Computed values

monoclinic AgCNS, +1.5% uniaxial strain along [100] by r2SCAN meta-GGA → distance from sulfur to the furthest atom in its first coordination sphere 1.639 Å, avg. transverse strain εT -0.567 %
triclinic SnZrHf2S8 [P1, No. 1], Cm order by r2SCAN+D3(BJ) → ΔE relative to the C2/m configuration 2.270 meV atom⁻¹
rhombohedral PbPdBr6 [R-3m, No. 166], on the lattice of PdPbCl6 by rev-vdW-DF2 → calculated E_gap 0.00 eV
Sr2SbTaO6 [R-3], at 6 GPa by r2SCAN meta-GGA → unit-cell edge length a 5.887 Å, lattice parameter c 13.80 Å, crystal density 6.901 g/cm^3, mean nearest-neighbour distance 2.104 Å, mean distance d_avg of the 9 nearest atoms from the Sr site 2.756 Å